DFT results

1. Fe11Si5 (Pm-3m, cubic), substitutional copper impurity at the iron site (next to 3 Fe and 5 Si), 1 in 22: r²SCAN electronic DOS in a window of about ±0.4 eV centered on the Fermi energy 0.695 states/eV per atom, spin polarization around the Fermi energy -22.15 %, net spin magnetic moment per cell 37.51 μB, largest atomic spin magnetic moment 2.737 μB
2. Mn3Ir2Pt10Ga (Pmm2, orthorhombic), close pair: HSE (remark: doubtful: it includes the strain energy of another functional's geometry) defect–defect interaction energy (negative if attractive) -0.107 eV